compound, space group, system, functional, remark, ⁷³Ge quadrupolar coupling constant [MHz], local spin population from Voronoi analysis [electrons]
α-quartz GeO2, P3121, "Hf on Ge's site next to P on Ge's site, charge 0, spin 1/2, about C1 symmetry, nucleus: Ge with 3 O at 1.77 to 1.79 Å, with the most spin", PBEsol on HSE06 geometries, this charge is never the stable one, 1.66, 0.453